Simulation summary

hexagonal MgAg₃Zn₃ [P6₃/m] | r2SCAN+D4 | mean density of states in a window of roughly ±0.4 eV centred on E_F 0.247 states/eV per atom
tetragonal ZrRuPdGa [I-4m2], (100)-oriented surface, 8.4 Å film | r2SCAN+D3(BJ)-ATM | computed band gap 0.00 eV
SnSi8C [Cm] | DFT-PBEsol | E_form 0.19 eV/atom
monoclinic Sn₃Ge₅ [Cm], substitutional Sb on the Sn site (site 3 of 3), 1 in 12 | DFT-PBEsol | mean density of states in a window of roughly ±0.4 eV centred on E_F 0.191 states/eV per atom
orthorhombic Ti₃Pt₂PdZn₂Al [Amm2], (010)-oriented surface, 19.3 Å film | DFT-r2SCAN | mean density of states in a window of roughly ±0.2 eV centred on E_F 0.726 states/eV per atom
hexagonal Ti₃Cu₄Si₂ [P-62m], (10-10)-oriented surface, 5.2 Å film | vdW-DF3-opt2 | WF 3.98 eV
Ag4SnSb [P4/mmm] | DFT-r2SCAN | lattice parameter a 3.780 angstrom | cell length c 8.567 angstrom | ρ 9.116 g/cc | nearest-neighbor distance averaged over all atoms 2.842 angstrom | shortest interatomic distance d_min 2.829 angstrom
monoclinic GaAl₅P₃As₃ [Pm], neutral As vacancy (site 1 of 3), 24-atom cell | DFT-r2SCAN | computed E_LUMO − E_HOMO 0.000 eV
monoclinic Ba₂SrPbSe₄ [P2/m], neutral Se vacancy (next to 3 Ba, 1 Pb and 2 Sr), 32-atom cell | DFT-HSE06 | average outward breathing displacement of the defect's nearest neighbours -0.037 angstrom | largest displacement of a host atom 0.448 angstrom
tetragonal Y₂PtAg [P4/mmm], (110)-oriented surface, 7.4 Å film | SCAN+rVV10 (remark: doubtful) | mean density of states in a window of roughly ±0.2 eV centred on E_F 0.648 states/eV per atom
Ge4Si5C3 [P3m1], neutral Si vacancy (site 2 of 5), 48-atom cell | HSEsol | mean density of states in a window of roughly ±0.4 eV centred on E_F 0.129 states/eV per atom
orthorhombic IrAsTe [Pca2₁], (010)-oriented surface, 18.5 Å film | rev-vdW-DF2 (remark: doubtful: it includes the strain energy of another functional's geometry) | surface energy σ 1.11 J/m^2
orthorhombic CrMnSb₂O₈ [Cmmm] | DFT-PBEsol (remark: not the ground state) | mean density of states in a window of roughly ±0.4 eV centred on E_F 0.247 states/eV per atom | spin polarization P close to the Fermi level 45.87 % | Voigt–Reuss–Hill shear modulus 89.90 GPa | Young's modulus E in the Hill approximation 233.0 GPa | largest single-site spin moment (m_max) 3.099 μB | Poisson's ratio (Hill) 0.296
Al2Se3, (110) film, about 7 Å thick, with Te for the outermost Se | DFT-PBEsol | electron affinity χ 3.83 eV
triclinic SrPd₂Bi₂ [P-1], substitutional Mg on the Bi site (5-fold site), 1 in 12 | DFT-r2SCAN | energy of substitution 0.52 eV
cubic TiRuCoAl [F-43m], (110)-oriented surface, 8.3 Å film | DFT-r2SCAN | mean density of states in a window of roughly ±0.2 eV centred on E_F 0.498 states/eV per atom
orthorhombic Rb₂As₃ [Fmmm], neutral native As interstitial, 30-atom cell, As-rich | DFT-r2SCAN | E_f 1.14 eV
Ti5Fe4Ga [P4/mmm], (101) surface, 5.7 Å film | DFT (LDA) | mean density of states in a window of roughly ±0.2 eV centred on E_F 1.071 states/eV per atom
tetragonal LuCu₂O₄ [I4₁/a], substitutional Cd on the Cu site, 1 in 8 | DFT-PBEsol | lattice parameter a 5.610 angstrom | cell length c 9.524 angstrom | doped-site bond distance d_avg, averaged over the 4 nearest neighbours 2.178 angstrom | ΔV_atom/V_atom 2.785 %
monoclinic Y₆GeTe₃Se₂ [C2/m], (010)-oriented surface, 12.4 Å film | DFT-HSE06 | computed band gap 0.00 eV
hexagonal CaYS₂ [P6₃/mmc], (11-20)-oriented surface, 7.7 Å film | DFT (LDA) | WF 2.90 eV
monoclinic Pt₅Ni₃Ge₇Si [Pm], substitutional As on the Ge site (site 7 of 7), 1 in 21 | rev-vdW-DF2 (remark: doubtful: it includes the strain energy of another functional's geometry) | energy of substitution 0.37 eV
VTa2NbC4 [R3m] | PET-MAD-S 1.6 (machine-learned potential) | elastic constant C44 193.3 GPa | Poisson's ratio (Hill) 0.240 | polycrystalline longitudinal sound velocity 6.356 km s⁻¹ | polycrystalline shear wave velocity 3.719 km s⁻¹ | elastic-constant Debye temperature T_D 558.5 K
Fe₃Pt₂Pd, slab model of the (101) surface, about 10 Å thick ({301} on the underlying tetragonal axes), with Mn for the outermost Pt | DFT-r2SCAN | WF 4.22 eV